First-principles data

Within HSE06, a (100)-cut slab of intermetallic CaMgPd (~14 Å thick, outermost Mg replaced by In) (remark: doubtful) is found to have a DOS near E_F (about ±0.2 eV) of 0.344 states/eV per atom.

A neutral platinum vacancy (site 3 of 3) in HfPt3Se6Te2 (P3m1) (36-atom supercell) was studied in rev-vdW-DF2, where its DOS near E_F (about ±0.4 eV) equals 0.366 states/eV per atom.

Within PBEsol, a (0001)-cut slab of intermetallic Ru4Co (approximately 11 Å thick, {111} in cubic notation) is found to have an electron work function of 5.01 eV.

Within HSEsol, the (110) surface of Cd2OSe (Cmc21) (7.2 Å film) (remark: doubtful: this k-mesh is coarse for a metal) is found to have an electron affinity (EA) of 4.37 eV.